GaSbAs2 (No. 166) by GGA-PBEsol => ΘD (elastic) 298.4 K